optB88-vdW//rev-vdW-DF2 predicts that the reaction Rh(EtCp)(CO)2* + O* → Rh(EtCp)(CO)* + CO2* on Rh(111) precovered with 7.6 O per nm² (slab cell with a surface area of 1.57 nm²) (remark: the same calculation in rev-vdW-DF2 missed its lab check on clean surfaces' barriers; the layer has a lower arrangement that the search missed; the layer rearranges into a higher form than its reference, and a lower one may exist; the search may have missed a lower arrangement of the layer; the clean surface's cell may differ in width) has a change in transition-state energy from the clean surface, with both energies relative to the gas of 1.40 eV.

rev-vdW-DF2 predicts that the loss of one H atom from adsorbed HCOOH to the Mo(110) surface, leaving HCOO* and H*, at a (CH<sub>3</sub>)<sub>3</sub>CN precoverage of 1.7 per nm² (slab cell with a surface area of 1.75 nm²) (remark: this method missed its lab check on clean surfaces' barriers; the clean surface's cell may differ in width; further bonds break past the saddle) has a change in transition-state energy from the clean surface, with both energies relative to the gas of -0.20 eV.

r²SCAN+rVV10//rev-vdW-DF2 predicts that the reaction Si2Cl6* → SiCl2SiCl3* + Cl* on Si-terminated tetragonal MoSi2(112) precovered with 1.8 C6H6 per nm² (1.65 nm² cell) (remark: the same calculation in rev-vdW-DF2 missed its lab check on clean surfaces' barriers; the clean surface's cell may differ in width; the clean surface's value is doubtful; it binds differently on the clean surface) has a change in transition-state energy from the clean surface, with both energies relative to the gas of 0.14 eV.

r²SCAN+rVV10//rev-vdW-DF2 predicts that the reaction CH3OH* → CH3* + OH* on Ru(0001) precovered with 0.6 cymene per nm² (1.59 nm² cell, cymene: p-cymene) (remark: the same calculation in rev-vdW-DF2 missed its lab check on clean surfaces' barriers; the clean surface's cell may differ in width) has a change in transition-state energy from the clean surface, with both energies relative to the gas of 0.08 eV.

RPBE//rev-vdW-DF2 gives TiI4* → TiI3* + I* on Si-terminated C54-TiSi2(111) with preadsorbed N(CH3)2 at 3.7 nm⁻² (1.36 nm² surface supercell) (remark: the surface itself rearranges; the layer rearranges into a higher form than its reference, and a lower one may exist; it binds differently on the clean surface; the clean surface's value is doubtful) a change in transition-state energy from the clean surface, with both energies relative to the gas of 3.25 eV.

RPBE//rev-vdW-DF2 gives the reaction TaI* → Ta* + I* on Si-terminated TaSi<sub>2</sub>(10-12) precovered with 15.7 Si per nm² (slab cell with a surface area of 1.53 nm²) (remark: the surface itself rearranges; counts from the reactant's rearranged layer; the top may be too high, as its layer is in a higher form than the reactant's; the layer is metastable) a change in transition-state energy from the clean surface, with both energies relative to the gas of -1.16 eV.

RPBE//rev-vdW-DF2 gives the reaction SiHCl3* → SiHCl2* + Cl* on Si-terminated PtSi(011) (axes b < a < c) precovered with 3.8 CH3 per nm² (1.58 nm² cell) (remark: the saddle is mainly another motion than the bond's breaking; the clean surface's value is doubtful; it binds differently on the clean surface) a change in transition-state energy from the clean surface, with both energies relative to the gas of 0.09 eV.

r²SCAN+rVV10//rev-vdW-DF2 predicts that the reaction Al(CH3)3* → Al(CH3)2* + CH3* on Al-terminated RuAl(100) precovered with 1.9 dmbd per nm² (1.61 nm² cell, dmbd: 2,3-dimethylbutadiene) (remark: the same calculation in rev-vdW-DF2 missed its lab check on clean surfaces' barriers; the clean surface's cell may differ in width) has a change in transition-state energy from the clean surface, with both energies relative to the gas of 0.58 eV.

r²SCAN+rVV10//rev-vdW-DF2 gives dissociation of adsorbed Ni(CH<sub>2</sub>CHCH<sub>2</sub>)<sub>2</sub> into adsorbed Ni(CH<sub>2</sub>CHCH<sub>2</sub>)(CH<sub>2</sub>CCH<sub>2</sub>) and adsorbed H on Ni-terminated δ-Ni<sub>2</sub>Si(100), axes ordered b < a < c, at a SiCl precoverage of 8.6 nm⁻² (slab cell with a surface area of 1.05 nm²) (remark: the same calculation in rev-vdW-DF2 missed its lab check on clean surfaces' barriers; the layer has a lower arrangement that the search missed; the surface itself rearranges; the layer rearranges into a higher form than its reference, and a lower one may exist; the barrier may be too low, as DFT didn't follow the whole path; the clean surface was searched harder than the layer; it binds differently on the clean surface) a change in transition-state energy from the clean surface, with both energies relative to the gas of 6.95 eV.

r²SCAN+rVV10//rev-vdW-DF2 gives the reaction Si2Cl6* → 2 SiCl3* on Co/Si-terminated CoSi(100) precovered with 6.8 Cl per nm² (slab cell with a surface area of 1.17 nm²) (remark: the same calculation in rev-vdW-DF2 missed its lab check on clean surfaces' barriers; the energy of spin polarization is rev-vdW-DF2's; the layer rearranges into a higher form than its reference, and a lower one may exist; only an estimate, as no saddle converged; the slab's lower magnetic state isn't used; it binds differently on the clean surface) a change in transition-state energy from the clean surface, with both energies relative to the gas of 4.86 eV.

rev-vdW-DF2 predicts that H loss from Si<sub>3</sub>H<sub>8</sub>* to give SiH<sub>3</sub>SiHSiH<sub>3</sub>* and H* on the Si-terminated (110) facet of Mo<sub>3</sub>Si already carrying 5.9 I adatoms per nm² (slab cell with a surface area of 1.35 nm²) (remark: this method missed its lab check on clean surfaces' barriers; the layer rearranges into a higher form than its reference, and a lower one may exist; it binds differently on the clean surface) has a change in transition-state energy from the clean surface, with both energies relative to the gas of 2.40 eV.

rev-vdW-DF2 gives the reaction H2* + Cl* → HCl* + H* on Al-terminated Al3Ta(110) precovered with 8.6 Cl per nm² (1.4 nm² cell) (remark: this method missed its lab check on clean surfaces' barriers; the layer has a lower arrangement that the search missed; the surface itself rearranges; may include a further rebuilding of the surface) a change in transition-state energy from the clean surface, with both energies relative to the gas of 1.00 eV.

rev-vdW-DF2 predicts that *IrF<sub>6</sub> → *IrF<sub>5</sub> + *F on Ir(211) predosed with fluorine to 11.0 atoms nm⁻² (slab cell with a surface area of 1.09 nm²) (remark: this method missed its lab check on clean surfaces' barriers; the barrier may be too high, as the path starts above the reactants' lowest state; the layer rearranges into a higher form than its reference, and a lower one may exist; a lower path, on which other bonds change too, may exist; it binds differently on the clean surface) has a change in transition-state energy from the clean surface, with both energies relative to the gas of 3.24 eV.

optB88-vdW//rev-vdW-DF2 gives the reaction AlH3(N(CH3)3)* → AlH2(N(CH3)3)* + H* on Al-terminated Al3Ti(110) precovered with 3.6 N(CH3)2 per nm² (slab cell with a surface area of 1.4 nm²) (remark: the same calculation in rev-vdW-DF2 missed its lab check on clean surfaces' barriers; the layer rearranges into a higher form than its reference, and a lower one may exist; it binds differently on the clean surface) a change in transition-state energy from the clean surface, with both energies relative to the gas of 1.13 eV.

RPBE//rev-vdW-DF2 predicts that the reaction SiH3Cl* → SiH2Cl* + H* on Si-terminated CoSi2(111) precovered with 2.7 Me-amd per nm² (1.49 nm² cell, Me-amd: N,N'-dimethylacetamidinate) (remark: the layer has a lower arrangement that the search missed; the clean surface's cell may differ in width; DFT didn't follow the whole path; the clean surface's value is doubtful; it binds differently on the clean surface) has a change in transition-state energy from the clean surface, with both energies relative to the gas of 0.10 eV.

rev-vdW-DF2 gives AlI<sub>3</sub>(ad) → AlI<sub>2</sub>(ad) + I(ad) on Al/Co-terminated CoAl(110) precovered with CO at 6.6 × 10¹⁴ cm⁻² (slab cell with a surface area of 0.91 nm²) (remark: this method missed its lab check on clean surfaces' barriers; the saddle has no imaginary mode on a rigid slab; the layer rearranges into a higher form than its reference, and a lower one may exist; it binds differently on the clean surface) a change in transition-state energy from the clean surface, with both energies relative to the gas of 2.51 eV.

optB88-vdW//rev-vdW-DF2 predicts that the reaction Ni(CH2CHCH2)(Cp)* → Ni(Cp)* + CH2CHCH2* on Ni/Si-terminated NiSi(111) precovered with 5.2 Cl per nm² (slab cell with a surface area of 1.16 nm²) (remark: the same calculation in rev-vdW-DF2 missed its lab check on clean surfaces' barriers; the layer rearranges into a higher form than its reference, and a lower one may exist; the search may have missed a lower arrangement of the layer; it binds differently on the clean surface) has a change in transition-state energy from the clean surface, with both energies relative to the gas of 1.58 eV.

r²SCAN+rVV10//rev-vdW-DF2 predicts that the reaction Al(CH3)2Cl* → Al(CH3)2* + Cl* on Al-terminated γ-TiAl(110) precovered with 8.8 CH3 per nm² (slab cell with a surface area of 1.37 nm²) (remark: the same calculation in rev-vdW-DF2 missed its lab check on clean surfaces' barriers; the layer has a lower arrangement that the search missed; the barrier may be too high, as the path starts above the reactants' lowest state; the saddle has no imaginary mode on a rigid slab; the surface itself rearranges; counts from the reactant's rearranged layer; the top may be too high, as its layer is in a higher form than the reactant's; the search may have missed a lower arrangement of the layer; may include a further rebuilding of the surface; the layer is metastable; the slab's lower magnetic state isn't used; it binds differently on the clean surface) has a change in transition-state energy from the clean surface, with both energies relative to the gas of 1.95 eV.

r²SCAN+rVV10//rev-vdW-DF2 predicts that SiH<sub>3</sub>CH<sub>3</sub>* dissociation into SiH<sub>2</sub>CH<sub>3</sub>* and H* on the Si-terminated (112) surface of tetragonal WSi<sub>2</sub> with 6.4 preadsorbed Br atoms per nm² (slab cell with a surface area of 1.24 nm²) (remark: the same calculation in rev-vdW-DF2 missed its lab check on clean surfaces' barriers; the layer has a lower arrangement that the search missed; the surface itself rearranges; it binds differently on the clean surface) has a change in transition-state energy from the clean surface, with both energies relative to the gas of 0.42 eV.

rev-vdW-DF2 gives the reaction Ni(CH2CHCH2)(Cp)* → Ni(CH2CHCH2)* + (Cp)* on Si-terminated NiSi2(111) precovered with 5.2 H per nm² (slab cell with a surface area of 1.15 nm²) (remark: this method missed its lab check on clean surfaces' barriers; DFT didn't follow the whole path; the clean surface's value is doubtful) a change in transition-state energy from the clean surface, with both energies relative to the gas of 0.26 eV.

rev-vdW-DF2 predicts that the reaction Cu(dmap)2* → Cu(CH<sub>3</sub>N(CH<sub>3</sub>)CH<sub>2</sub>C(CH<sub>3</sub>)O)(dmap)* + H* on Al-terminated θ-CuAl<sub>2</sub>(001) precovered with 5.5 C<sub>2</sub>H<sub>5</sub> per nm², dmap being 1-dimethylamino-2-propoxide (1.83 nm² cell, dmap: 1-dimethylamino-2-propoxide) (remark: this method missed its lab check on clean surfaces' barriers; the surface itself rearranges; the layer rearranges into a higher form than its reference, and a lower one may exist; the clean surface was searched harder than the layer) has a change in transition-state energy from the clean surface, with both energies relative to the gas of 4.51 eV.